Computed values

AMSET (r²SCAN's bands fitted to HSE06's, with spin-orbit coupling) predicts that BN (space group P6_3/mmc) (temperature: 300, bands: hse06, carriers: holes, doping: 19) has a doping-optimised p-type AMSET power factor along the most favourable axis at 300 K of 91.7 μW/(cm K²) and a peak p-type ZT at 300 K with an assumed lattice thermal conductivity of 1.25.